Computed values

Within the study of doping limits (r2SCAN+rVV10, against HSE06's band edges), orthorhombic Li8As2Se [Immm, orthorhombic] is found to have an E_CBM − E_pin for n-type doping of 0.453 eV and a p-type dopability limit above the valence band edge of 0.00 eV.
Within the study of doping limits (r2SCAN+rVV10, against HSE06's band edges), monoclinic KLi3Al4Se6 [C2/m, monoclinic] is found to have an E_CBM − E_pin for n-type doping of 0.80 eV and a p-type dopability limit above the valence band edge of 0.44 eV.
icosahedral boron arsenide (B6As) was studied in the study of doping limits (r2SCAN+rVV10, against HSE06's band edges), where its E_CBM − E_pin for n-type doping equals 0.14 eV and its p-type dopability limit above the valence band edge equals -0.85 eV.
hexagonal sodium phosphide [P63/mmc, hexagonal] was studied in the study of doping limits (r2SCAN+rVV10, against HSE06's band edges), where its E_CBM − E_pin for n-type doping equals -0.626 eV.
ZnBeTe2 [P-4m2] was studied in the study of doping limits (r2SCAN, against HSE06's band edges), where its E_CBM − E_pin for n-type doping equals 0.81 eV, its p-type dopability limit above the valence band edge equals -0.75 eV and its lower of the two doping limits, each measured into the gap from its band edge equals -0.75 eV.
half-Heusler yttrium platinum antimonide was studied in the study of doping limits (r2SCAN, against HSE06's band edges), where its E_CBM − E_pin for n-type doping equals -0.54 eV.
Within the study of doping limits (r2SCAN+rVV10, against HSE06's band edges), monoclinic Ag2GeS3 [Cc, monoclinic] is found to have an E_CBM − E_pin for n-type doping of 0.49 eV.
Within the study of doping limits (r2SCAN+rVV10, against HSE06's band edges), rhombohedral BiScTe3 [R3m, rhombohedral] is found to have an E_CBM − E_pin for n-type doping of 0.67 eV and a p-type dopability limit above the valence band edge of -0.32 eV.